First-principles data

Task: estimate the r²SCAN result for MgZnBeO₃ (P6₃22).
Answer: magnetization M 0.00 Bohr magnetons per atom

Task: estimate the LDA+U, by the generalised Bloch theorem result for Zn₁₁Fe₂O₁₄ (R3m).
Answer: spin-spiral period length 2π/q via the generalized Bloch theorem (GBT) 10 Å

Q: What does r²SCAN give for ZnGeSiO₅ (P1)?
A: The magnetization M is 0.00 Bohr magnetons per atom.

Q: What does HSE06 give for FeMoO₃ (R3c)?
A: The HSE06 mean altermagnetic band splitting is 0.031 eV.

Task: estimate the r²SCAN result for the (011̄5) facet of CoAuO₂ (R3̄m) (no spin).
Answer: surface energy σ 1.52 J/m²

Q: What does HSE06 give for LaMnF₆ (C2/c) (remark: the magnetic order is undecided)?
A: The largest local moment is 3.27 μ_B, the volume magnetization μ_0M is 0.39 T and the energy gain of the FM state over the most stable alternative spin configuration is 0.0 meV per magnetic atom.

Q: What does G0W0 from HSE06 give for Li₅Nb₂O₈ (P1) (start: HSE06)?
A: The G₀W₀(HSE06) fundamental gap is 3.38 eV, the minimum spin-conserving direct band gap (HSE06+G0W0) is 3.46 eV, the exchange splitting of the conduction band minimum from G0W0 on top of HSE06 is 3.67 eV and the splitting between majority- and minority-spin valence band edges in HSE06-based G0W0 is 0.08 eV.

Task: estimate the r²SCAN result for Ru₂Cu₃ (P2/m).
Answer: average volume per atom 12.4 A^3/atom

Task: estimate the r2SCAN+U result for KAgNiF₆ (F4̄3m).
Answer: shear modulus G 40 GPa and elastic modulus 103 GPa

Q: What does r2SCAN+U give for Ti2GeO5 (Pca21)?
A: The theoretical density is 4.36 g/cm³ and the E_hull (compound itself excluded from the hull) is 40 meV/atom.

Q: What does r²SCAN give for Li₂MoTe₃ (Pc)?
A: The average volume per atom is 25.6 A^3/atom.

Q: What does r²SCAN give for La₇Zr₅Os₃O₂₈ (R3̄m)?
A: The shear modulus G is 84 GPa and the elastic modulus is 213 GPa.